Computed values

| formula | case | theory | smallest Wiberg index between cobalt and a coordinated carboxyl oxygen | highest Co–O(carboxyl) Wiberg bond order | Wiberg bond order of the Co–N(amine) bond | Co–OH₂ bond order (Wiberg) |
|---|---|---|---|---|---|---|
| Co(C10H12N2O8)(H2O)²⁻ ion in water solution | capped trigonal prismatic, quartet, ligand bound by 2 amine N and 4 carboxyl O; ligand, in any protonation state: ethylenediaminetetraacetate | ωB97M-V/SMD//B3LYP-D4 with no outer waters | 0.12 | 0.17 | 0.16 | 0.10 |